Calculated properties

Within r²SCAN, AgAtTe (space group P4_1, #76) is found to have a calculated VBM–CBM gap of 1.00 eV.

Within r²SCAN, Ba4OP2 (space group Cmce, #64) is found to have a calculated VBM–CBM gap of 1.27 eV.

Within HSE06, KN5Ta2Th (space group P4/mmm, #123) is found to have a calculated VBM–CBM gap of 0.37 eV.

Na2Eu2ZnO5 (space group P3m1) was studied in r²SCAN, where its calculated VBM–CBM gap equals 0.25 eV.

Within r²SCAN, CoFeNaO3 (space group Cc, #9) is found to have a calculated VBM–CBM gap of 1.04 eV.

Within HSE06, RbSTl (space group P4/nmm, #129) is found to have a calculated VBM–CBM gap of 1.46 eV.

Within r²SCAN, Mn2ZrSn (space group Fm-3m) is found to have a calculated VBM–CBM gap of 0.00 eV.

Rb2MgBr4 (space group I4/mmm) was studied in HSE06, where its calculated VBM–CBM gap equals 4.93 eV.